DFT results

TiN(111), with a full layer of F in the places of the next N, reaction F* + MoOCl4 → Cl* + MoOFCl3, 0.93 nm² cell by RPBE//r²SCAN+rVV10 (remark: not checked against measurements; a structure isn't fully relaxed; the product isn't quite the equation's) => reaction energy (from the separated reactants to the separated products, with the surface annealed) -0.06 eV
bare Cu(111), reaction C8H17S* + H2 → OctSH + H* at a full inhibitor layer of 1-octanethiol (bound by OctSH → C8H17S* + ½ H2; 6.1 per nm²), 1.48 nm² cell by RPBE//r²SCAN+rVV10 (remark: r2SCAN+rVV10 missed its lab check on layers' densities and losses) => reaction energy (from the separated reactants to the adsorbed products) 0.99 eV, reaction energy (from the separated reactants to the separated products) -1.31 eV, reaction energy (from the separated reactants to the separated products, with the surface annealed) -1.51 eV, desorption energy of the gaseous product -2.30 eV
amorphous SiO2 with 4.1 OH/nm², reaction [C4H12NSi]* + CoCp(CO)2 → [C4H12NSi]Co(C5H5)(CO)* + CO (CoCp(CO)2 = dicarbonyl(cyclopentadienyl)cobalt) at a full inhibitor layer of bis(dimethylamino)dimethylsilane (bound by SiMe2(NMe2)2 + H* → SiC4H12N* + C2H7N; 2.1 per nm²), 1.45 nm² surface unit cell by HSE06-D3(BJ)//r²SCAN+rVV10 (remark: not checked against measurements; one patch of a glass that a learned potential made; the slab has a lower form) => reaction energy (from the separated reactants to the adsorbed products) 1.31 eV, reaction energy (from the separated reactants to the separated products) 1.45 eV
amorphous HfO2 with 6.7 OH per nm², reaction O-H* + Ru(acac)3 → O-Ru(acac)2* + Hacac (Ru(acac)3 = tris(acetylacetonato)ruthenium), 2.39 nm² cell by optB88-vdW//r²SCAN+rVV10 (remark: not checked against measurements; one patch of a glass that a learned potential made) => reaction energy (from the separated reactants to the adsorbed products) -1.06 eV, reaction energy (from the separated reactants to the separated products) -0.49 eV, desorption energy of the gaseous product 0.57 eV